Calculated properties

Calculations on the (110) Mo3Nb5 surface (space group P4/mmm, No. 123) (slab thickness = 9.1 Å) with DFT (PBEsol) yield a surface energy of 2.68 J/m².
With HSE06 hybrid DFT, we obtain for CdZnMgS2Se (space group Cc, No. 9) a calculated band gap of 3.00 eV.
Calculations on substitutional Co on the Ga site in a sheet of ordered In0.5Ga0.5S0.5Te0.5 (1 out of 9) with DFT (PBEsol) (remark: doubtful: the moment doesn't fit the electron count, so bands are partly filled on this k-mesh) yield a calculated gap between filled and empty levels of 0.000 eV.
With PET-OMat-S (machine-learned potential), we obtain for InAu4Sb3 (space group Cm, No. 8) a formation energy of -0.09 eV per atom.
With HSE12+SOC, we obtain for ZnSbI (space group Cmcm, No. 63) a calculated smallest direct gap of 1.383 eV and a hole mass (harmonic mean over directions) of 0.289 m_e.
Calculations on a neutral Ta vacancy (14-fold site) in V3Ta4 (space group P6/mmm, No. 191) (supercell size: 28 atoms) with r2SCAN meta-GGA yield a mean outward shift of the defect site's first shell of neighbours of -0.016 Å and a largest shift of a host atom of 0.389 Å.
Experimentally, Ni2GeO4 (Fd-3m) has an ordered moment of 2.2 μB (spinel, for Ni, neutron diffraction). With r2SCAN+rVV10, we obtain for spinel nickel germanate a largest spin moment on one atom of 1.679 μB.
Calculations on CrAg3S4 (space group Fmm2) with DFT (PBEsol) yield a lattice constant a of 7.883 Å, a lattice constant b of 7.891 Å, a lattice constant c of 10.69 Å, a density of 5.033 g/cm³, a mean distance to the nearest neighbour of 2.261 Å and a mean distance from Cr to its 4 nearest neighbours of 2.131 Å.